Calculated properties

Within optB88-vdW//r2SCAN+rVV10, the reaction O-H* + hexyne → O-(hexyne·H)* (with one of the surface's O pulled off it and onto the C; hexyne = 3-hexyne) on Cu native-oxide surrogate, Cu₂O(100) with 5.6 bridging OH per square nanometer (simulation cell cross-section 1.43 nm²) (remark: r2SCAN+rVV10 missed its lab check on barriers; a lower path may exist) is found to have an ETS − EIS, with the adsorbed state as initial state (IS) of 1.41 eV and a transition-state energy relative to the separated reactants of 0.60 eV.
Within transition-state theory on optB88-vdW//r2SCAN+rVV10, (cyclopentadienyl)indium adsorbed on a full inhibitor layer of (dimethylamino)trimethylsilane (bound by SiMe3(NMe2) + H* → SiC3H9* + C2H7N; 2.7 per nm²) on amorphous Al2O3 with 7.2 OH per nm² (1.11 nm² cell, gas at 10 Pa) (remark: not checked against measurements; one patch of a glass that a learned potential made; the slab has a lower form; with estimated vibrations) is found to have a log10 of the equilibrium fractional coverage by the intact molecule at 250 °C, ignoring reactions of -5.9.
The reaction Ir(MeCp)(chd) → C12H14Ir* + H* (by C-H scission; Ir(MeCp)(chd) = (1,3-cyclohexadiene)(methylcyclopentadienyl)iridium) on bare Ru(0001) (1.01 nm² cell, gas at 10 Pa) was studied in transition-state theory on r2SCAN+rVV10 (remark: this method missed its lab check on sticking probabilities; a higher saddle may lie on the way; crowded by its periodic images; with estimated vibrations), where its base-10 logarithm of the reverse rate coefficient in s⁻¹ at 250 °C equals -0.2 and its log10 of the fraction of impinging molecules that react at 250 °C equals 0.0.
Within r2SCAN+rVV10, the reaction N-H* + Hf(NMe2)4 → N-Hf(NMe2)3* + HNMe2 (Hf(NMe2)4 = tetrakis(dimethylamido)hafnium) at a full inhibitor layer of benzoic acid (bound by PhCOOH + NH2* → C7H5O2* + NH3; 4.3 per nm²), less one molecule per cell, on amorphous Si₃N₄ surface with 4.3 NH₂ nm⁻² and 4.3 NH nm⁻² (simulation cell cross-section 1.16 nm²) (remark: not checked against measurements; its edge-sharing tetrahedra may be unusually reactive; one patch of a glass that a learned potential made; the slab has a lower form) is found to have a reaction energy before product desorption, relative to the separated reactants of 2.27 eV and a reaction energy between isolated reactants and isolated products of 0.76 eV.
Within transition-state theory on ωB97M-V//r2SCAN+rVV10, the reaction MoO2Cl2 → MoO2Cl* + Cl* on amine-functionalized monoclinic HfO₂(001) bearing 3.8 bridging NH₂ and 3.8 bridging OH groups per square nanometer (1.06 nm² periodic slab, gas held at 10 Pa) (remark: r2SCAN+rVV10 missed its lab check on sticking probabilities; a lower path may exist; the product can fall back, so it assumes a further step that takes 1 s; the slab has a lower form) is found to have a log10 of the net turnover frequency in s⁻¹ at 150 °C, neglecting competing reactions of -4.2, a log10 of the net turnover frequency in s⁻¹ at 250 °C, neglecting competing reactions of -3.4, a log10 of the net turnover frequency in s⁻¹ at 350 °C, neglecting competing reactions of -2.9 and a log10 of the net turnover frequency in s⁻¹ at 450 °C, neglecting competing reactions of -3.2.
The reaction O-H* + Hf(NMe2)4 → O-Hf(NMe2)3* + HNMe2 (Hf(NMe2)4 = tetrakis(dimethylamido)hafnium) at a full inhibitor layer of (dimethylamino)trimethylsilane (bound by SiMe3(NMe2) + H* → SiC3H9* + C2H7N; 2.8 per nm²) on hydroxylated wurtzite ZnO(0001), with 5.6 bridging OH per nm² (1.44 nm² cell, gas at 10 Pa) was studied in transition-state theory on optB88-vdW//r2SCAN+rVV10 (remark: not checked against measurements; the polar slab has an unscreened field; with estimated vibrations), where its log10 of the net turnover frequency in s⁻¹ at 150 °C, neglecting competing reactions equals -37.3, its log10 of the net turnover frequency in s⁻¹ at 250 °C, neglecting competing reactions equals -31.6 and its log10 of the net turnover frequency in s⁻¹ at 350 °C, neglecting competing reactions equals -27.7.
The reaction [C6H5N]H* + Ta(NMe2)5 → [C6H5N]Ta(NMe2)4* + HNMe2 (Ta(NMe2)5 = pentakis(dimethylamido)tantalum) at a full inhibitor layer of aniline (bound by aniline → C6H6N* + ½ H2; 5.4 per nm²) on Cu(111) (clean surface) (simulation cell cross-section 1.48 nm²) was studied in optB88-vdW//r2SCAN+rVV10 (remark: not checked against measurements; a lower path may exist; an inhibitor lifts off the surface, over an unknown barrier; from a constrained structure, not a true saddle; includes a rearrangement of the surface; its electronic state is in doubt), where its transition-state energy relative to the separated reactants equals 7.80 eV and its ETS − EIS, with the adsorbed state as initial state (IS) equals 8.66 eV.
The reaction TiCl4 → TiCl4* (between the inhibitors) at a full inhibitor layer of acetylacetone (enol) (bound by Hacac → C5H7O2* + ½ H2; 3.4 per nm²), less one molecule per cell, on bare TiN(100) (1.78 nm² cell, gas at 10 Pa) was studied in transition-state theory on r2SCAN+rVV10 (remark: not checked against measurements; from a constrained structure, not a true saddle; the adsorbed precursor is ionized, so this holds only at about one per cell; the top may be a constrained point on the way into the layer; with estimated vibrations), where its log10 of the pre-exponential factor for the reaction from the adsorbed state in s⁻¹ at 250 °C equals 11.5 and its log10 of the rate constant from the adsorbed state in s⁻¹ at 250 °C equals 13.0.
Tris(dimethylamino)silane adsorbed on a full inhibitor layer of (dimethylamino)trimethylsilane (bound by SiMe3(NMe2) + H* → SiC3H9* + C2H7N; 0.7 per nm²) on SiOCH, modeled as methylated amorphous SiO₂ with 2.8 Si-CH₃ and 1.4 OH per nm² (simulation cell cross-section 1.45 nm²) was studied in rev-vdW-DF2//r2SCAN+rVV10 (remark: not checked against measurements; one patch of a glass that a learned potential made; the slab may have a lower form), where its molecular adsorption energy (negative if bound) equals -0.70 eV.
Within transition-state theory on rev-vdW-DF2//r2SCAN+rVV10, the reaction Hf(NEtMe)4 → C12H31HfN4* + H* (by C-H scission, with the H going to the surface's N; Hf(NEtMe)4 = tetrakis(ethylmethylamido)hafnium) on clean c-TaN(100), distorted (1.54 nm² periodic slab, gas held at 10 Pa) (remark: this method missed its lab check on sticking probabilities; a structure isn't fully relaxed; its electronic state is in doubt; the ideal slab's distortion is peculiar to this cell; with estimated vibrations) is found to have a log10 of the rate constant from the adsorbed state in s⁻¹ at 250 °C of 3.8.
Within transition-state theory on optB88-vdW//r2SCAN+rVV10, the reaction O-H* + Ru(tmm)(CO)3 → O-Ru(CO)3(tmm·H)* (Ru(tmm)(CO)3 = tricarbonyl(trimethylenemethane)ruthenium) at a full inhibitor layer of ethanol (bound by EtOH + OH* → C2H5O* + H2O; 3.4 per nm²) on amorphous MoO₃ with 4.1 OH/nm² (model of the native oxide on Mo) (1.46 nm² periodic slab, gas held at 10 Pa) (remark: not checked against measurements; from a constrained structure, not a true saddle; one patch of a glass that a learned potential made; the product can fall back, so it assumes a further step that takes 1 s; with estimated vibrations) is found to have a log10 of the net turnover frequency in s⁻¹ at 150 °C, neglecting competing reactions of 1.2, a log10 of the net turnover frequency in s⁻¹ at 250 °C, neglecting competing reactions of -1.1 and a log10 of the net turnover frequency in s⁻¹ at 350 °C, neglecting competing reactions of -3.1.
Within transition-state theory on HSE06-D3(BJ)//r2SCAN+rVV10, HfCl4 adsorbed on a full inhibitor layer of (dimethylamino)trimethylsilane (bound by SiMe3(NMe2) + H* → SiC3H9* + C2H7N; 2.3 per nm²) on hydroxylated rutile-type SnO₂(110) with 4.7 μ1-OH and 4.7 μ2-OH per nm² (1.29 nm² periodic slab, gas held at 10 Pa) (remark: not checked against measurements; sensitive to the slab's thickness; with estimated vibrations) is found to have a log10 of the equilibrium fractional coverage by the intact molecule at 250 °C, ignoring reactions of -9.4.